DFT results

- monoclinic ordered Mg$_{0.25}$Zn$_{0.75}$O (Cc), -3% (001) biaxial strain: GLLB-SC hole mass (harmonic mean over directions) 0.993 m_e
- PtSeTe (P3m1): r2SCAN density of states within about 0.2 eV of the Fermi level 0.300 states/eV per atom
- monoclinic ordered Si$_{1.5}$Ge$_{0.5}$C (Cm): r²SCAN+rVV10 density of states within about 0.4 eV of the Fermi level 0.117 states/eV per atom
- rhombohedral AuLi$_5$Cl$_6$ (R3), uniaxial strain ε = +1.2% along [0001]: PBE (remark: doubtful) hole mass (harmonic mean over directions) 2.612 m_e
- tetragonal ordered InAs$_{0.4}$Sb$_{0.6}$ (I$\bar{4}$m2): LDA computed band gap 0.00 eV; vs lab value: InAs0.4Sb0.6 (alloy, F-43m): optical gap = 0.1 eV (298 K, approximate composition of gap minimum; may be raised by Moss-Burstein shift, optical absorption)
- ZrSiC2 (P3m1): MACE-MPA-0 (machine-learned potential) bulk modulus 145 GPa
- trigonal ZrSnS$_3$Se (P3m1): PBE+D3(BJ) density 4.691 g/cm³, mean distance to the nearest neighbour 2.591 Å, lattice constant a 3.678 Å, lattice constant c 11.64 Å, mean distance from the Zr site to its 6 nearest neighbours 2.620 Å
- NaCl-type hafnium monoboride: r2SCAN (remark: without LO-TO splitting) highest zone-center phonon frequency 455 cm-1
- ZrRuGe2Si2 (C2), -3% uniaxial strain along [010]: PBEsol energy relative to the unstrained cell 6.126 meV/atom, uniaxial stress, positive in tension -4.773 GPa
- orthorhombic Ga$_2$Al$_2$SbPAs$_2$ (Aem2), -4.5% (010) biaxial strain: mBJ mean electron effective mass 0.25 m_e
- K2NiF4-type Ca2SiO4 (I4/mmm), +1% biaxial strain in the (110) plane: r2SCAN energy relative to the unstrained cell 2.368 meV/atom, mean in-plane stress, positive in tension 3.920 GPa
- trigonal VMoN$_2$ (P3m1), P3m1 configuration, 12% heteroatomic pairs: PBEsol lattice constant a 2.781 Å, lattice constant c 10.91 Å, density 7.948 g/cm³, mean distance to the nearest neighbour 2.088 Å
- tetragonal CuGa (P4/mmm): r2SCAN computed band gap 0.00 eV
- monoclinic Sr$_2$HfTiO$_6$ (C2/m): MACE-MPA-0 (machine-learned potential) bulk modulus 164 GPa
- monoclinic GaAl$_5$P$_6$ (Cm), uniaxial strain ε = -2.4% along [010]: HSE06@PBE computed smallest direct gap 2.362 eV
- hcp cadmium (P6$_3$/mmc), at a pressure of 4 GPa: SCAN density of states within about 0.2 eV of the Fermi level 0.185 states/eV per atom, mean Fermi velocity 15.04 10⁵ m/s